DFT results

## CF on PbBi2Te4
r²SCAN+rVV10 with HSE06 band edges results
remark: this method failed a lab check: barrier for holes
hole barrier from the lower sheet into the upper: 3.32 eV